First-principles data

According to DFT (r2SCAN), Sc7MoB24O48 (P1) has a heat of formation of -2.80 eV atom⁻¹.
According to DFT (r2SCAN), a (010)-oriented surface of YPd (Cmcm, #63) has a specific surface energy of 1.04 J m-2.
According to hybrid DFT (HSE06), Ca<sub>4</sub>HfN<sub>4</sub> (P-1, #2) has a calculated direct band gap of 2.28 eV and a calculated band gap including spin-orbit coupling of 2.15 eV.
At the hybrid DFT (HSE06) level, Pb<sub>3</sub>Mg<sub>2</sub>O<sub>8</sub> (P6<sub>3</sub>mc, #186) shows a heat of formation of -1.32 eV atom⁻¹.
At the DFT (r2SCAN) level, BaAl<sub>2</sub>O(BO<sub>3</sub>)<sub>2</sub> (R32, #155) shows a heat of formation of -3.06 eV atom⁻¹.
According to hybrid DFT (HSE06), SbAsSe<sub>3</sub> (Pnma, #62) has a calculated E<sub>g</sub> of 0.96 eV.
According to G0W0 from r2SCAN (with r2SCAN's spin-orbit coupling added), BiSiTe<sub>3</sub> (P-31m, #162) has a calculated smallest direct gap from G0W0 with spin-orbit coupling of 0.62 eV and a calculated G0W0+SOC direct–fundamental gap difference of 0.00 eV.
At the RPBE level, a (20-21)-oriented surface of YPd<sub>6</sub>Ga<sub>4</sub> (P-6m2, #187) shows a RPBE adsorption energy of H of -0.41 eV, a RPBE adsorption energy of S of -1.60 eV and a hydrogen adsorption energy minus sulfur adsorption energy calculated with the RPBE functional of 1.19 eV.